DD-r2SCAN run on diamond cubic Si (Fd-3m), Au on Si's site next to interstitial Si, net spin 0 μB at charge +1 and 1 μB at charge 0 (remark: it has rearranged away from the named sites; one charge is never the lowest (negative U); one vibration describes it poorly; from an extrapolated curve; such barriers missed their lab check, and real ones can be far lower) finished: classical activation energy for electron capture at charge +1, from the CC diagram = 0.02 eV, Marcus barrier height for electron trapping at the defect with charge +1 = 0.00 eV
r2SCAN+rVV10 run on scandium-doped Hf0.5Zr0.5O2 in the polar Pca2_1 phase, Sc on 12.5% of cation sites with compensating V_O on 3.12% of O sites, +2% biaxial strain relative to the polar phase's (111) plane, lowest-energy orientation for this phase, one Hf14Zr14Sc4O62 SQS cell (remark: not checked against measurements; the best-oriented polar phase is strongly distorted) finished: computed E_gap (counting any defect levels) = 4.10 eV
LDA on r2SCAN+rVV10 geometries run on O-site vacancy at the (010)-plane 180° domain wall in Pca2₁ orthorhombic HfO2, with the tetragonal pattern reversed and the polar layers in register, which is locally Pbca, at -2% biaxial strain across the polar axis, charge +2, defect at (0.25, 0.75, 0.25) of the non-polar parent's cell, 3-fold O site, one defect per 52 Å² of wall, wall moving with oxygen crossing the cation plane (remark: not checked against measurements) finished: domain-wall motion barrier without the defect, for the same wall area = 0.775 eV
RPBE run on TiSi2 (Fddd), C54 structure, axes b < a < c, in hydrostatic tension (remark: not checked against measurements; in r2SCAN an instability sets in before the peak) finished: ideal hydrostatic tensile strength (first maximum of the true stress) = 19.8 GPa, mean linear engineering strain corresponding to the ideal strength = 14 %
DFT (r2SCAN) run on cubic strontium fluoride (Fm-3m), CaF2-type, under uniaxial tensile stress along [100] (remark: on a k-mesh that may miss the band edges) finished: computed E_gap (tensile strain = 12.5%) = 6.64 eV, computed E_gap (tensile strain = 15%) = 6.37 eV
DFT-PBEsol run on uncovered (111) face of rhodium, band of the C-H stretch of CH bonded to two C and Rh (the higher in wavenumber of 2 such; 4 modes per cell) at the reacting site after the step RuCp2 → Ru(C5H5)* + C5H5*, simulation cell of 1.0 nm² (remark: such values missed their lab check in r2SCAN+rVV10; the product may have lower forms) finished: harmonic vibrational frequency (intensity-weighted average) = 3090 cm-1
hybrid DFT (HSE06) run on monoclinic YAl3N4 (Cm), Re on the Al site (ReAl), ordered alloy, Wyckoff position 2a, coordinated by 4 N at an average distance of 1.96 Å finished: d_min(Re–N), q = +1 = 1.93 Å, Δr(Re) from the lattice site, q = +1 = 0.21 Å, d_min(Re–N), q = 0 = 1.92 Å, Δr(Re) from the lattice site, q = 0 = 0.54 Å, d_min(Re–N), q = -1 = 1.92 Å, Δr(Re) from the lattice site, q = -1 = 0.63 Å
HISS run on InGaZnO4 (P2/m), Sn on Ga's site next to a vacancy of Zn, with its cations ordered, net spin 1 μB at charge +2 and 0 μB at charge +1 (remark: one charge is never the lowest (negative U); this method missed its lab check) finished: (2+/1+) double donor level above the valence band = 1.58 eV, (2+/1+) double donor level below the conduction band = 2.47 eV
B3LYP-D4/C-PCM run on aqueous cleavage of the Si-O bond of Si(OH)3-OAl(OH)3⁻ (a cluster model of a silicate of Al) by HF with H3O⁺, extra explicit H2O: 3, etchant: 1 mol/L, preassociated, mechanism: associative (remark: this method missed its lab check; the metal has fewer neighbors than in many solids, so may react far more easily than its film; the metal may hold too few waters; forms with a further bridge, which can be much lower, were left out) finished: increase in Gibbs energy at 25 °C across the pair of points setting the barrier in ωB97M-V = 52.9 kJ/mol
ωB97X-D3(BJ) run on protonolysis reaction WCl6(g) + CH3SH(g) → W(CH3S)Cl5(g) + HCl(g) finished: ΔrS(298 K, 1 bar) = 2.0 J/(mol K), reaction zero-point energy change ΔE_ZPE = -3.1 kJ/mol
DFT (r2SCAN) run on single F atom inserted into amorphous Ru37Ta37N26, in one cell, at the most stable site, with nearby atoms Ta 2.21, Ta 2.22, N 2.53, Ta 2.55 Å away (remark: a learned potential made the glass) finished: lowest of the three local vibrational mode (LVM) frequencies of F in the frozen host = 238 cm-1, frequency of the second-lowest of the three fluorine vibrational modes with the host held fixed = 279 cm-1, highest of the three F vibrational frequencies with host atoms fixed = 344 cm-1
DFT (r2SCAN) run on zinc-blende gallium(III) arsenide, vacancy–O complex (VGa–OAs), spin state with total moment 1 μB for defect charge -1 and 0 μB for defect charge -2 (remark: such energies were too low in their lab check) finished: vertical optical emission energy, conduction band to defect, charge -1 before capture = 0.48 eV, vertical optical ionization energy, electron to the conduction band, initial charge state -2 = 0.69 eV, vertical transition energy for radiative hole capture, initial charge state -2 = 0.26 eV, vertical optical ionization energy, hole to the valence band, initial charge state -1 = 0.48 eV
rev-vdW-DF2 run on HCHO on Ir(111) + 2.5 Me-amd/nm² precoverage, 1.61 nm² cell, Me-amd: N,N'-dimethylacetamidinate (remark: this method missed its lab check on clean surfaces) finished: E_ads (negative if bound) = -1.11 eV
rev-vdW-DF2 run on amorphous SiO2 with 4.1 OH per nm², band of the symmetric C-H stretch of CH2 bonded to two C (mixed with the symmetric C-H stretch of CH3 bonded to C; one mode per cell) at the reacting site before the step O-H* + O-Si(nPr)Cl2* → (O)2Si(nPr)Cl* + HCl (earlier: Si(nPr)Cl3 binds at O-H and loses Cl as HCl), 1.5 nm² cell (remark: one small patch, and a learned potential made the glass) finished: average length of the stretching bonds = 1.104 Å
DFT-PBEsol run on a single W adatom at a B step (with a triangular microfacet) of Mg(0001) (remark: the same calculation in r2SCAN+rVV10 missed its lab check on barriers; the adatom is metastable, as it's lower once it enters or rearranges the surface; functionals disagree on its spin) finished: terrace migration energy for hopping, upper terrace = 0.057 eV, diffusion barrier for hopping along the lower step edge = 0.100 eV, E_hop for descent over the step (from the upper edge) = 0.656 eV, Schwoebel barrier for hopping over the step edge (descent saddle less terrace saddle) = 0.599 eV, step-edge exchange barrier for downward transport, referenced to the adatom at the upper edge = 0.020 eV, saddle-point energy for step descent by exchange relative to the terrace-diffusion saddle point = -0.037 eV
HSE06-D3(BJ)//r2SCAN+rVV10 run on F-terminated α-Al2O3(0001) (15.3 F/nm²), ligand transfer F* + TiCl4 → Cl* + TiFCl3, which hands Cl to a top Al atom (originally bonded to 3 O and 3 F; already with 2 Cl in place of as many F), cell area 1.37 nm² (remark: not checked against measurements; a surface atom is also pulled from its site) finished: E(adsorbed products) − E(separated reactants) = 0.88 eV